Formula  Space group  Method  Result
orthorhombic Fe6NiRh  Cmmm  r2SCAN  μ_0M_s 2.29 T; Fermi-level spin polarization -39 %
BaFeCr2O8  C2/m  r2SCAN+U  μ_0M_s 0.26 T
monoclinic Na3Cr2ZrTe6  C2/m  r2SCAN+rVV10  μ_0M_s 0.25 T; Fermi-level spin polarization 100 %
triclinic C22H22Cl2CuN2O8S2  P-1  r2SCAN+rVV10  μ_0M_s 0.020 T